PdPt5Cu4 (P2/m) / DFT-HSE06 / calculated band-gap energy: 0.00 eV
ordered InP0.4Sb0.6, slab cut parallel to the (010) plane, slab thickness of about 9 Å, indexed in the ordered cell, In atoms nearest the surface replaced with Ga / DFT-HSE06 / calculated band-gap energy: 0.00 eV
Hf6Sb2As, slab cut parallel to the (10-10) plane, slab thickness of about 13 Å, indexed in the ordered cell, Hf atoms nearest the surface replaced with Nb / DFT (LDA) / calculated band-gap energy: 0.00 eV
MgZnPt6 (Fm-3m) / DFT-HSE06 / calculated band-gap energy: 0.00 eV
YZrGe(001) surface (I4/mmm), 7.9 Å thick film / DFT-HSE06 / calculated band-gap energy: 0.00 eV
ZrMoSe4 (Cm) / DFT (LDA) / calculated band-gap energy: 0.00 eV
Y2Ta2C3 (C2/m), (001) surface, 5.4 Å film / DFT-HSE06 / calculated band-gap energy: 0.00 eV
GeSc2Te4 (I-4m2) / DFT-HSE06 / calculated band-gap energy: 0.83 eV
Pb2Sn4S3Se3(110) surface (P2/m), 10.8 Å thick film / DFT-HSE06 / calculated band-gap energy: 0.75 eV
Sc2RuZn4 (P4/nmm) / HISS / calculated band-gap energy: 0.00 eV
CuF3 (C2/m) / HSE06+D3 / calculated band-gap energy: 3.40 eV
GdPd2Ga2Si (Cmmm) / DFT-PBEsol / calculated band-gap energy: 0.00 eV
SrPtIn4(110) surface (Cmcm), 13.2 Å thick film / DFT-HSE06 / calculated band-gap energy: 0.00 eV
TiVO4(110) surface (C2221), 9.2 Å thick film / PBEsol+DMFT / calculated band-gap energy: 0.83 eV
TlNbOBr4 (C2), sheet, 1 layer / r2SCAN+rVV10 / calculated band-gap energy: 1.46 eV
K2NaBi(10-10) surface (P63/mmc), 9.8 Å thick film / DFT-HSE06 / calculated band-gap energy: 0.27 eV
CuClI (P-1), (100) surface, 16.2 Å film / HISS / calculated band-gap energy: 0.00 eV
Pb2HgS3(100) surface (C2/m), 6.0 Å thick film / DFT-r2SCAN / calculated band-gap energy: 0.38 eV
Pd13Ni2 (P-1) / HISS / calculated band-gap energy: 0.00 eV
Ge2SbTe4(110) surface (C2/m), 7.8 Å thick film / DFT-r2SCAN / calculated band-gap energy: 0.00 eV
Cs3Ag3As2 (R-3m) / DSH / calculated band-gap energy: 2.39 eV
Au3Cu, slab cut parallel to the (0001) plane, thickness ≈ 12 Å, indexed as {0001} in the underlying hexagonal cell, Ag substituted for the outermost Au / DFT-HSE06 / calculated band-gap energy: 0.00 eV
CdHg4SSe4 (Imm2), (010) surface, 8.6 Å film / r2SCAN+D4 / calculated band-gap energy: 0.95 eV
HgTlCl, slab cut parallel to the (100) plane, slab thickness of about 9 Å, indexed in the ordered cell, Cl atoms nearest the surface replaced with I / DFT (LDA) / calculated band-gap energy: 1.03 eV